{"formula": "bare Si0.5Ge0.5(100), with buckled dimers (p(2×2))", "case": "surface Si atom (bonded to 2 Si and Ge, and to S of the adsorbate; 0.7 Å below the adsorbate-free surface's top heavy atom) beside intact adsorbed EtSH, coverage 0.82 per nm²", "xc": "r²SCAN+rVV10", "remark": "one random arrangement of the alloy", "bonded Si–Si distance [Å]": 2.37, "Si–Ge bond length [Å]": 2.51, "surface–adsorbate Si–S bond length [Å]": 2.31}